Calculated properties

Rb2Ti2O5 in C2/m
functional: r2SCAN meta-GGA
minimum titanium–oxygen bond distance d_min: 1.71 Å
minimum rubidium–oxygen bond distance d_min: 2.88 Å

C12H23PSe in P-1
functional: r²SCAN+rVV10
minimum carbon–hydrogen bond distance d_min: 1.09 Å
minimum carbon–phosphorus bond distance d_min: 1.83 Å
minimum phosphorus–selenium bond distance d_min: 2.13 Å

Sr3PtGa3Ge2 in P-62m
functional: r2SCAN meta-GGA
minimum platinum–gallium bond distance d_min: 2.78 Å
minimum gallium–germanium bond distance d_min: 2.89 Å
minimum strontium–platinum bond distance d_min: 3.06 Å

La2Au7Zn12 in P-3
functional: r2SCAN meta-GGA
minimum gold–zinc bond distance d_min: 2.59 Å
minimum lanthanum–gold bond distance d_min: 3.27 Å

SrAg2(CO3)2 in P-3
functional: r²SCAN+rVV10
minimum carbon–oxygen bond distance d_min: 1.29 Å
minimum silver–oxygen bond distance d_min: 2.29 Å
minimum strontium–oxygen bond distance d_min: 2.47 Å

Na9U3Si4O20F2 in P2/m
functional: r²SCAN+U
minimum silicon–oxygen bond distance d_min: 1.61 Å
minimum uranium–oxygen bond distance d_min: 1.85 Å
minimum sodium–fluorine bond distance d_min: 2.21 Å
minimum sodium–oxygen bond distance d_min: 2.29 Å

PbUSiO6·H2O in P21/c
functional: r2SCAN meta-GGA
minimum hydrogen–oxygen bond distance d_min: 0.97 Å
minimum silicon–oxygen bond distance d_min: 1.62 Å
minimum uranium–oxygen bond distance d_min: 1.83 Å
minimum lead–oxygen bond distance d_min: 2.34 Å

Sc5Ni4Zn in P4/mmm
functional: r2SCAN meta-GGA
minimum scandium–nickel bond distance d_min: 2.70 Å
minimum scandium–zinc bond distance d_min: 2.88 Å

ordered Zr0.5Ti0.5Nb2 in P2/m
functional: r2SCAN meta-GGA
nearest-neighbour spacing d(Nb–Nb): 2.56 Å
minimum zirconium–niobium bond distance d_min: 2.81 Å
minimum titanium–niobium bond distance d_min: 2.83 Å

AgGe3Te4 in Pm
functional: r²SCAN+rVV10
minimum germanium–tellurium bond distance d_min: 2.78 Å
minimum silver–tellurium bond distance d_min: 2.91 Å

Zr2FePd9 in P4/mmm
functional: r2SCAN meta-GGA
minimum iron–palladium bond distance d_min: 2.75 Å
nearest-neighbour spacing d(Pd–Pd): 2.75 Å
minimum zirconium–palladium bond distance d_min: 2.78 Å

ErScO2Se in P21/m
functional: r2SCAN meta-GGA
minimum scandium–oxygen bond distance d_min: 2.04 Å
minimum erbium–oxygen bond distance d_min: 2.20 Å
minimum scandium–selenium bond distance d_min: 2.74 Å

BaCo6Ga12 in R-3m
functional: r2SCAN meta-GGA
minimum cobalt–gallium bond distance d_min: 2.37 Å
minimum barium–gallium bond distance d_min: 3.31 Å

Ba3LaSn2O9 in P-3m1
functional: r2SCAN meta-GGA
minimum tin–oxygen bond distance d_min: 2.02 Å
minimum lanthanum–oxygen bond distance d_min: 2.32 Å
minimum barium–oxygen bond distance d_min: 2.97 Å

Tl2CaInCl5 in Cmc21
functional: r²SCAN+rVV10
minimum calcium–chlorine bond distance d_min: 2.71 Å
minimum indium–chlorine bond distance d_min: 2.84 Å
minimum thallium–chlorine bond distance d_min: 2.97 Å

Y3Rh2PtIn3 in P-62m
functional: r2SCAN meta-GGA
minimum platinum–indium bond distance d_min: 2.77 Å
minimum rhodium–indium bond distance d_min: 2.82 Å
minimum yttrium–rhodium bond distance d_min: 3.01 Å

RbPbTaO4 in P21/m
functional: r2SCAN meta-GGA
minimum tantalum–oxygen bond distance d_min: 1.81 Å
minimum lead–oxygen bond distance d_min: 2.23 Å
minimum rubidium–oxygen bond distance d_min: 2.79 Å

Na2ReF6 in P42/mnm
functional: r2SCAN meta-GGA
minimum rhenium–fluorine bond distance d_min: 1.96 Å
minimum sodium–fluorine bond distance d_min: 2.25 Å

Cr2Rh3Ir3 in P-6m2
functional: r2SCAN meta-GGA
minimum chromium–iridium bond distance d_min: 2.65 Å
minimum chromium–rhodium bond distance d_min: 2.66 Å

NaLiPb2Cl6 in R3
functional: r²SCAN+rVV10
minimum lithium–chlorine bond distance d_min: 2.52 Å
minimum sodium–chlorine bond distance d_min: 2.67 Å
minimum lead–chlorine bond distance d_min: 2.86 Å

Na2AgBiBr6 in R3
functional: r²SCAN+rVV10
minimum silver–bromine bond distance d_min: 2.80 Å
minimum bismuth–bromine bond distance d_min: 2.86 Å
minimum sodium–bromine bond distance d_min: 2.88 Å

Ra2CeRuO6 in Fm-3m
functional: r2SCAN meta-GGA
minimum ruthenium–oxygen bond distance d_min: 2.01 Å
minimum cerium–oxygen bond distance d_min: 2.25 Å
minimum radium–oxygen bond distance d_min: 3.01 Å

Cs3Ag2HP4O14 in P-1
functional: r2SCAN meta-GGA
minimum hydrogen–oxygen bond distance d_min: 1.20 Å
minimum phosphorus–oxygen bond distance d_min: 1.49 Å
minimum silver–oxygen bond distance d_min: 2.13 Å
minimum cesium–oxygen bond distance d_min: 3.00 Å

Rb4Zr6BCl18 in C2/m
functional: r²SCAN+rVV10
minimum zirconium–boron bond distance d_min: 2.33 Å
minimum zirconium–chlorine bond distance d_min: 2.53 Å
minimum rubidium–chlorine bond distance d_min: 3.13 Å

LaInO3 in P21/m
functional: r2SCAN meta-GGA
minimum indium–oxygen bond distance d_min: 2.06 Å
minimum lanthanum–oxygen bond distance d_min: 2.34 Å

Sc5Ni2In4 in Pbam
functional: r2SCAN meta-GGA
minimum scandium–nickel bond distance d_min: 2.57 Å
minimum nickel–indium bond distance d_min: 2.75 Å
minimum scandium–indium bond distance d_min: 2.99 Å

Cr5Rh in Cmmm
functional: r2SCAN meta-GGA
nearest-neighbour spacing d(Cr–Cr): 2.57 Å
minimum chromium–rhodium bond distance d_min: 2.59 Å

MgZr6In in Pm-3
functional: r2SCAN meta-GGA
nearest-neighbour spacing d(Zr–Zr): 2.82 Å
minimum magnesium–zirconium bond distance d_min: 3.16 Å
minimum zirconium–indium bond distance d_min: 3.16 Å

Rh2Ti4S9 in P-3c1
functional: r2SCAN meta-GGA
minimum rhodium–sulfur bond distance d_min: 2.39 Å
minimum titanium–sulfur bond distance d_min: 2.41 Å

Na2Sc3Cl8 in Cm
functional: r2SCAN meta-GGA
minimum scandium–chlorine bond distance d_min: 2.56 Å
minimum sodium–chlorine bond distance d_min: 2.67 Å

Ba3Np2O7 in I4/mmm
functional: r2SCAN meta-GGA
minimum neptunium–oxygen bond distance d_min: 2.22 Å
minimum barium–oxygen bond distance d_min: 2.52 Å

Ti3VIn2C2 in P3m1
functional: r2SCAN meta-GGA
minimum vanadium–carbon bond distance d_min: 2.06 Å
minimum titanium–carbon bond distance d_min: 2.11 Å
minimum vanadium–indium bond distance d_min: 2.93 Å
minimum titanium–indium bond distance d_min: 3.02 Å